{"compound": "NiAl", "space_group": "Pm-3m, #221", "system": "one Cl atom captured by the Ni monovacancy, Cl adjacent to 8 Al and 6 Ni", "method": "r²SCAN", "vibrational energy ħω of Cl in the fixed host (lowest of three modes) [meV]": 14, "vibrational energy ħω of Cl in the fixed host (middle of three modes) [meV]": 14, "vibrational energy ħω of Cl in the fixed host (highest of three modes) [meV]": 14}
{"compound": "Ru", "space_group": "P63/mmc, #194", "system": "Cl–vacancy complex, chlorine with 9 Ru in its first coordination shell", "method": "r²SCAN", "vibrational energy ħω of Cl in the fixed host (lowest of three modes) [meV]": 25, "vibrational energy ħω of Cl in the fixed host (middle of three modes) [meV]": 25, "vibrational energy ħω of Cl in the fixed host (highest of three modes) [meV]": 35}